the reaction MoO(NH)Cl3* → MoO(NH)Cl2* + Cl* on Mo/N-terminated β-Mo2N(001) / harmonic transition-state theory on rev-vdW-DF2 (remark: this method missed its lab check on barriers) / decadic logarithm of the forward rate coefficient in s⁻¹ at 200 °C 11.9 / decadic logarithm of the forward rate coefficient in s⁻¹ at 300 °C 12.1 / decadic logarithm of the forward rate coefficient in s⁻¹ at 400 °C 12.2 / log10 of the backward rate constant in site⁻¹ s⁻¹ at 300 °C and unit coverages 3.5
surface reaction O2(ad) → 2 O(ad) on Ir(111) with coadsorbed CH2CHCH2 (2.9 nm⁻²), 1.03 nm² surface supercell / harmonic transition-state theory on RPBE//rev-vdW-DF2 / decadic logarithm of the forward rate coefficient in s⁻¹ at 200 °C 12.0 / decadic logarithm of the forward rate coefficient in s⁻¹ at 300 °C 12.2 / decadic logarithm of the forward rate coefficient in s⁻¹ at 400 °C 12.3 / log10 of the backward rate constant in site⁻¹ s⁻¹ at 300 °C and unit coverages -6.3